{"formula": "Ta5GaGe2", "sg": "I4/mcm", "xc": "r2SCAN", "electron occupation of the 4s subshell per germanium atom": 1.2, "centre of gravity of the occupied Ge 4s states with respect to the Fermi energy [eV]": -10.15, "electron occupation of the 4p subshell per germanium atom": 2.9, "centre of gravity of the occupied Ge 4p states with respect to the Fermi energy [eV]": -4.33}
{"formula": "Sr2Ir4Sn3Sb (strontium iridium tin antimonide)", "sg": "P-4m2", "xc": "r2SCAN", "density of states at the Fermi level with spin-orbit coupling [per eV per atom]": 0.46}
{"formula": "LiBaGaAs2 (lithium barium gallium arsenide)", "sg": "C2/m", "xc": "r2SCAN", "closest Ga–As contact distance [angstrom]": 2.47, "closest Li–As contact distance [angstrom]": 2.51, "closest Ba–As contact distance [angstrom]": 3.23}
{"formula": "Nd2GeB2O8", "sg": "Pbcn", "xc": "r2SCAN", "closest B–O contact distance [angstrom]": 1.43, "closest Ge–O contact distance [angstrom]": 1.73, "closest Nd–O contact distance [angstrom]": 2.34}